{"compound": "orthorhombic AgCu3K4", "space_group": "Pmm2", "method": "AM05", "volume per atom [Å3/atom]": 32.1}
{"compound": "monoclinic Cu2HgSSe3Si", "space_group": "Cm", "method": "LDA", "remark": "doubtful: the gap is so narrow that the bands may be crossed or inverted", "theoretical bandgap energy [eV]": 0.06}